r2SCAN+U predicts that K2BaPuF8 (space group I-4m2, No. 119) has a mean atoms-in-molecules (AIM) charge on K of 0.90 e, a mean atoms-in-molecules (AIM) charge on Ba of 1.73 e, a mean atoms-in-molecules (AIM) charge on Pu of 2.79 e and a mean atoms-in-molecules (AIM) charge on F of -0.79 e.

DFT-r2SCAN gives LaScCu2Ga2 (space group P-3m1) a mean atoms-in-molecules (AIM) charge on La of 1.52 e, a mean atoms-in-molecules (AIM) charge on Sc of 1.55 e, a mean atoms-in-molecules (AIM) charge on Cu of -0.79 e and a mean atoms-in-molecules (AIM) charge on Ga of -0.74 e.

DFT-r2SCAN predicts that Ca2Ni3PtSn4 (space group P-4m2, No. 115) has a mean atoms-in-molecules (AIM) charge on Ca of 1.43 e, a mean atoms-in-molecules (AIM) charge on Ni of -0.57 e, a mean atoms-in-molecules (AIM) charge on Pt of -1.24 e and a mean atoms-in-molecules (AIM) charge on Sn of 0.02 e.

DFT-r2SCAN gives V5GaSi2 (space group I4/mcm) a mean atoms-in-molecules (AIM) charge on V of 0.73 e, a mean atoms-in-molecules (AIM) charge on Ga of -0.90 e and a mean atoms-in-molecules (AIM) charge on Si of -1.37 e.

DFT-r2SCAN predicts that Ti3P-type La3Ge has a mean atoms-in-molecules (AIM) charge on La of 0.66 e and a mean atoms-in-molecules (AIM) charge on Ge of -1.97 e.

DFT-r2SCAN gives Ti2AuSn (space group P4/mmm, No. 123) a mean atoms-in-molecules (AIM) charge on Ti of 1.13 e, a mean atoms-in-molecules (AIM) charge on Au of -1.70 e and a mean atoms-in-molecules (AIM) charge on Sn of -0.56 e.

DFT-r2SCAN gives FeCoB2 (space group Pmc21, No. 26) a mean atoms-in-molecules (AIM) charge on Fe of 0.52 e, a mean atoms-in-molecules (AIM) charge on Co of 0.24 e and a mean atoms-in-molecules (AIM) charge on B of -0.38 e.

DFT-r2SCAN gives TiNi3-type ThPd3 (space group P63/mmc) a mean atoms-in-molecules (AIM) charge on Th of 1.83 e and a mean atoms-in-molecules (AIM) charge on Pd of -0.61 e.

DFT-r2SCAN gives K2InGaF6 (space group R-3) a mean atoms-in-molecules (AIM) charge on K of 0.90 e, a mean atoms-in-molecules (AIM) charge on In of 0.96 e, a mean atoms-in-molecules (AIM) charge on Ga of 2.18 e and a mean atoms-in-molecules (AIM) charge on F of -0.82 e.

r2SCAN+U predicts that CaCo2F6 (space group P-31m) has a mean atoms-in-molecules (AIM) charge on Ca of 1.71 e, a mean atoms-in-molecules (AIM) charge on Co of 1.54 e and a mean atoms-in-molecules (AIM) charge on F of -0.80 e.

r2SCAN+rVV10 predicts that Sr2RhAs2 (space group C2/m, No. 12) has a mean atoms-in-molecules (AIM) charge on Sr of 1.37 e, a mean atoms-in-molecules (AIM) charge on Rh of -0.60 e and a mean atoms-in-molecules (AIM) charge on As of -1.06 e.

r2SCAN+U gives ScCrO3 (space group P213, No. 198) a mean atoms-in-molecules (AIM) charge on Sc of 2.08 e, a mean atoms-in-molecules (AIM) charge on Cr of 1.86 e and a mean atoms-in-molecules (AIM) charge on O of -1.31 e.

DFT-r2SCAN gives Nb2Pd3Cu (space group P4/mmm, No. 123) a mean atoms-in-molecules (AIM) charge on Nb of 0.97 e, a mean atoms-in-molecules (AIM) charge on Pd of -0.71 e and a mean atoms-in-molecules (AIM) charge on Cu of 0.18 e.

DFT-r2SCAN gives Ba2Pd7ZnP3 (space group I-4m2, No. 119) a mean atoms-in-molecules (AIM) charge on Ba of 1.29 e, a mean atoms-in-molecules (AIM) charge on Pd of -0.23 e, a mean atoms-in-molecules (AIM) charge on Zn of 0.52 e and a mean atoms-in-molecules (AIM) charge on P of -0.48 e.

DFT-r2SCAN predicts that Cr3NiRh6 (space group P21/m, No. 11) has a mean atoms-in-molecules (AIM) charge on Cr of 0.90 e, a mean atoms-in-molecules (AIM) charge on Ni of 0.07 e and a mean atoms-in-molecules (AIM) charge on Rh of -0.46 e.

r2SCAN+U+rVV10 predicts that KCuBr3 (space group P21/c, No. 14) has a mean atoms-in-molecules (AIM) charge on K of 0.85 e, a mean atoms-in-molecules (AIM) charge on Cu of 0.83 e and a mean atoms-in-molecules (AIM) charge on Br of -0.56 e.

DFT-r2SCAN gives LiSrCuF6 (space group P312) a mean atoms-in-molecules (AIM) charge on Li of 0.92 e, a mean atoms-in-molecules (AIM) charge on Sr of 1.76 e, a mean atoms-in-molecules (AIM) charge on Cu of 1.76 e and a mean atoms-in-molecules (AIM) charge on F of -0.74 e.

r2SCAN+rVV10 gives FrSc5Se8 (space group C2/m, No. 12) a mean atoms-in-molecules (AIM) charge on Fr of 0.83 e, a mean atoms-in-molecules (AIM) charge on Sc of 1.80 e and a mean atoms-in-molecules (AIM) charge on Se of -1.23 e.

DFT-r2SCAN gives La(SO4)Cl (space group P21/c) a mean atoms-in-molecules (AIM) charge on La of 2.30 e, a mean atoms-in-molecules (AIM) charge on S of 4.10 e, a mean atoms-in-molecules (AIM) charge on Cl of -0.71 e and a mean atoms-in-molecules (AIM) charge on O of -1.42 e.

DFT-r2SCAN gives Co3Cu2Ga8 (space group Cmmm) a mean atoms-in-molecules (AIM) charge on Co of -0.45 e, a mean atoms-in-molecules (AIM) charge on Cu of -0.42 e and a mean atoms-in-molecules (AIM) charge on Ga of 0.27 e.

r2SCAN+rVV10 gives La3Bi2Se (space group P-3m1, No. 164) a mean atoms-in-molecules (AIM) charge on La of 1.55 e, a mean atoms-in-molecules (AIM) charge on Bi of -1.58 e and a mean atoms-in-molecules (AIM) charge on Se of -1.49 e.

r2SCAN+rVV10 gives Sc3SeI4Cl3 (space group P3m1, No. 156) a mean atoms-in-molecules (AIM) charge on Sc of 1.86 e, a mean atoms-in-molecules (AIM) charge on Se of -1.06 e, a mean atoms-in-molecules (AIM) charge on I of -0.60 e and a mean atoms-in-molecules (AIM) charge on Cl of -0.71 e.

r2SCAN+rVV10 predicts that C9H8O (space group P21/c, No. 14) has a mean atoms-in-molecules (AIM) charge on C of 0.08 e, a mean atoms-in-molecules (AIM) charge on H of 0.06 e and a mean atoms-in-molecules (AIM) charge on O of -1.19 e.

DFT-r2SCAN gives Ti2Sb (space group I4/mmm, No. 139) a mean atoms-in-molecules (AIM) charge on Ti of 0.91 e and a mean atoms-in-molecules (AIM) charge on Sb of -1.82 e.